Computed values

compound; symmetry; case; functional; remark; shortest interatomic distance to C at the core in charge state 0 [Å]; Loewdin partial charge of the carbon atom at the dislocation core, for overall defect charge 0 [e]; distance of the lowest-energy site from the dislocation core centre, charge state 0 [Å]; excess Voronoi volume, in the undecorated dislocation core, of the lowest-energy site for defect charge 0 [%]
germanium; Fd-3m; interstitial carbon atom at a pure-edge Lomer dislocation, Burgers vector 1/2⟨110⟩, line along ⟨110⟩, glide plane (001), core structure: 5/7 ring, one defect per 16.1 Å of line; DFT-r2SCAN; the crystal between the cell's cores is strongly sheared; 1.98; -0.69; 5.8; 1.9